First-principles data

| formula | system | theory | remark | harm. freq. [cm-1] |
|---|---|---|---|---|
| bare Ru(0001) | band of the skeletal bend at C bonded to Ni, O and Ru (mixed with the skeletal bend at Ni bonded to three C and three Ru; the lower in wavenumber of 2 such; one mode per cell) at the reacting site after the step Ni(CO)4 → Ni(CO)3* + CO*, 1.0 nm² cell | r2SCAN+rVV10 | such values missed their lab check in r2SCAN+rVV10; the product may have lower forms | 306 |